Simulation summary

At the r²SCAN ΔSCF on r²SCAN+rVV10 geometries level, a C atom (in C2H5O; bonded to 2 H, O and C) of reacted Si(OEt)4 (split into C6H15O3Si (on O) and C2H5O (on Si)) on dried amorphous SiO2 surface with strained, exposed Si and a free OH density of 1.4 nm⁻² (at a coverage of 0.69/nm²) (remark: its lab check passed, but had no case like this; one small patch, and a learned potential made the glass; the surface is metastable, as it has a lower form; other products may be lower) shows a BE(C 1s) relative to E_vac of the surface prior to adsorption (single-line experimental calibration) of 292.23 eV.

According to RPBE ΔSCF on r²SCAN+rVV10 geometries, a C atom (in C2H4; bonded to 2 H and C, and to 3 Mo of the surface) of the adsorbed product of the step Et* → CH2=CH2* + H* (earlier: Et is adsorbed alone) on pristine Mo(110) (at a coverage of 0.89/nm²) (remark: the product may have lower forms) has a C 1s core-electron binding energy (CEBE) from EF on a scale anchored to one measured line of 284.40 eV.

According to HSE06 ΔSCF on r²SCAN+rVV10 geometries, a C atom (bonded to H and 2 C; one of 5 alike) of intact adsorbed benzaldehyde on hydroxylated monoclinic HfO2(-111), with 2.3 terminal OH and 2.3 bridging OH per nm² (coverage 0.76 per nm²) (remark: its lab check passed, but had no case like this) has a BE(C 1s) relative to E_vac of the surface prior to adsorption (single-line experimental calibration) of 290.73 eV.

At the PBEsol ΔSCF on r²SCAN+rVV10 geometries level, a C atom (in C3H7Cl2Si; bonded to 2 H and 2 C) of reacted Si(nPr)Cl3 (split into C3H7Cl2Si (on Ru) and Cl (on Ru)) on pristine Ru(0001) (at a coverage of 0.99/nm²) (remark: its lab check passed, but had no case like this; other products may be lower) shows a C 1s core-electron binding energy (CEBE) from EF on a scale anchored to one measured line of 284.49 eV.

At the HSE06 ΔSCF on r²SCAN+rVV10 geometries level, a C atom (in a molecule with no bond to the surface; bonded to 3 H and O) of intact adsorbed MeOH on hydroxylated α-Al2O3(0001) (15.3 bridging OH/nm²) (at a coverage of 0.73/nm²) shows a BE(C 1s) relative to E_vac of the surface prior to adsorption (single-line experimental calibration) of 291.08 eV.